When an O atom (bonded to 1 In and 2 Ga; 2.78 Å from the defect) at an O vacancy (charge 0; the missing O was bonded to 1 Ga and 3 Zn; nearest metals Ga at 1.5 Å, Zn at 1.5 Å, Zn at 2.6 Å, Zn at 2.7 Å and Ga at 3.6 Å) in amorphous form of InGaZnO4 is calculated with LAK on r²SCAN geometries (remark: such values missed their lab check; a learned potential made the glass), the ¹⁷O NMR quadrupolar coupling parameter C_Q is 5.07 MHz.